Meep, on r2SCAN run on VCo [Fd-3m] finished: extinction ratio of the wire grid at 248 nm = 27.4 dB, optical transmission through the wire-grid polarizer (WGP) at 248 nm = 57 %
Meep, on r2SCAN run on NiMgTe2 [#164], gap: own, wavelength: 248, period: 100, width: 30, height: 150 finished: extinction ratio of the wire grid at 248 nm = 39.6 dB, optical transmission through the wire-grid polarizer (WGP) at 248 nm = 42 %
Meep, on r2SCAN run on Cu2Pt5Ge [#55] finished: extinction ratio of the wire grid at 248 nm = 24.5 dB, optical transmission through the wire-grid polarizer (WGP) at 248 nm = 44 %
Meep, on r2SCAN+U with the gap of HSE06 run on Ni5Na4O10 [#2] finished: extinction ratio of the wire grid at 248 nm = 25.9 dB, optical transmission through the wire-grid polarizer (WGP) at 248 nm = 45 %
Meep, on r2SCAN run on IrSrAs2 [#63] finished: extinction ratio of the wire grid at 248 nm = 31.0 dB, optical transmission through the wire-grid polarizer (WGP) at 248 nm = 44 %
Meep, on r2SCAN run on Sn3Fe2Mn [#65] finished: extinction ratio of the wire grid at 248 nm = 33.5 dB, optical transmission through the wire-grid polarizer (WGP) at 248 nm = 45 %
Meep, on r2SCAN with the gap of G0W0 from r2SCAN run on SnS2 (tin(IV) sulfide) [#227], gap: G0W0, wavelength: 248, period: 100, width: 30, height: 150 finished: extinction ratio of the wire grid at 248 nm = 25.1 dB, optical transmission through the wire-grid polarizer (WGP) at 248 nm = 29 %
Meep, on r2SCAN run on Ag4Sc5Si6 [#71] finished: extinction ratio of the wire grid at 248 nm = 27.3 dB, optical transmission through the wire-grid polarizer (WGP) at 248 nm = 46 %
Meep, on r2SCAN+rVV10 run on PtLaBa2 [#129] finished: extinction ratio of the wire grid at 248 nm = 12.9 dB, optical transmission through the wire-grid polarizer (WGP) at 248 nm = 37 %
Meep, on r2SCAN run on CsCl-type FeTi finished: extinction ratio of the wire grid at 248 nm = 29.7 dB, optical transmission through the wire-grid polarizer (WGP) at 248 nm = 66 %
Meep, on r2SCAN+U with the gap of HSE06 run on quadruple perovskite Fe4Cu3NdO12 finished: extinction ratio of the wire grid at 248 nm = 59.6 dB, optical transmission through the wire-grid polarizer (WGP) at 248 nm = 41 %
Meep, on r2SCAN+U with the gap of HSE06 run on V2ScO6 [#8] finished: extinction ratio of the wire grid at 248 nm = 10.6 dB, optical transmission through the wire-grid polarizer (WGP) at 248 nm = 69 %